At the r2SCAN+rVV10 level, Rb2CaBr4 in I4/mmm, No. 139 shows an E_form of -2.12 eV atom⁻¹.
According to r2SCAN+D4, Li2Cd(CO3)2 in R-3, No. 148 has an E_form of -1.78 eV atom⁻¹.
According to r²SCAN, Ba2NCl in R-3m, No. 166 has a magnetization M of 0.00 μB per atom.
According to r2SCAN+U, KNiAlF6 in Imma, No. 74 has a maximum on-site magnetic moment of 1.75 Bohr magnetons, a spontaneous magnetization of 0.00 T and a ferromagnetic stabilization energy relative to the lowest competing magnetic order of -3 meV per magnetic atom.
At the r²SCAN level, NiPS in P21/c, No. 14 shows a high-frequency dielectric constant ε_∞ (r2SCAN) of 16.98.
At the r2SCAN+U level, NASICON FeTi4(PO4)6 (remark: the magnetic order is undecided) shows a magnetization M of 0.11 μB per atom.
In experiments on Cs2S (Pnma), the density is 4.15 g/cm³ (pycnometric) and the cohesive energy is 191 kcal/mol, or 2.76 eV per atom (298 K). At the r2SCAN+rVV10 level, anti-PbCl2-type Cs2S shows a ρ of 4.23 g/cm3, an E_compound − E_competing phases of -170 meV/atom and a crystal binding energy relative to isolated atoms of 2.82 eV atom⁻¹.
At the HSE06 level, Rb4Sn9 in I4mm, No. 107 shows a theoretical band gap of 1.63 eV.
According to r2SCAN+rVV10, Pb3SI3Br in P21/m has a ρ of 6.64 g/cm3, an E_compound − E_competing phases of -5 meV/atom and a crystal binding energy relative to isolated atoms of 3.06 eV atom⁻¹.
According to r²SCAN, AlThTaO6 in Cm, No. 8 has an atomic volume of 13.0 Å^3/atom.
According to GGA-PBE, CsMnPt2 in I-42d has a ρ of 8.55 g/cm3, an E_compound − E_competing phases of 742 meV/atom, a crystal binding energy relative to isolated atoms of 3.47 eV atom⁻¹ and a density of states at the Fermi level of 0.08 per eV per atom.
At the r²SCAN level, GdRu2B2 in Fddd, No. 70 shows a maximum on-site magnetic moment of 7.01 Bohr magnetons, a spontaneous magnetization of 1.14 T, a modulus of the electron spin polarization P(E_F) of 10 % and a ferromagnetic stabilization energy relative to the lowest competing magnetic order of 1 meV per magnetic atom.
According to r2SCAN+rVV10, TlAlSi2S6 in P1, No. 1 has an atomic volume of 22.4 Å^3/atom.
According to r²SCAN, Cu3FeO4 in P21/m has a ρ of 5.99 g/cm3, an E_compound − E_competing phases of 70 meV/atom and a crystal binding energy relative to isolated atoms of 4.40 eV atom⁻¹.
At the r2SCAN+U level, Tl2CuNiCl6 in I4/m shows a magnetization M of 0.00 μB per atom.
According to HSE06, LaAcH2Cl4 in Pm, No. 6 has an atomic volume of 26.9 Å^3/atom.